## K<sub>2</sub>MgHgF<sub>6</sub> (Fm-3m)
HSE results
calculated bandgap: 5.15 eV

## Pd<sub>2</sub>AgAu (P4/mmm)
HSE results
calculated bandgap: 0.00 eV

## Ba<sub>2</sub>BiPdO<sub>6</sub> (C2/m)
HSE results
calculated bandgap: 1.53 eV

## CoIr (C2/m)
r²SCAN results
calculated bandgap: 0.00 eV